Simulation summary

compound, case, theory, remark, solute-induced increase in specific grain boundary resistance [fΩ m²], RA [fΩ m²], mean electron reflection probability [%], ballistic Landauer conductance per unit area [×10¹⁵ S/m²]
Mn at the Σ27 (115)[1-10] symmetric tilt grain boundary in fcc Cu, "solute in place of Cu, solute density per area 3.01 nm⁻²", PBEsol + Landauer transport, the same calculation in r2SCAN missed its lab check on pure metals' clean boundaries; may depend on the cell's size; what a magnetic solute adds depends strongly on the functional; may not be converged; the boundary changed form in its last relaxation, 0.101, 0.223, 20.2, 0.9043
O-decorated Σ3 (111)[11̄0] STGB of BCC Mo, "interstitial solute, 1.45×10¹⁴ atoms/cm²", PBEsol + Landauer transport, the same calculation in r2SCAN missed its lab check on pure metals' clean boundaries; may not be converged, 0.036, 0.805, 50.2, 0.6237